Calculated properties

crystal, symmetry, case, method, energy of hydrogen adsorption with the regularized-restored SCAN (r²SCAN) functional [eV]
monoclinic Zr8C2O, #12, (001) surface plane, r²SCAN, -1.57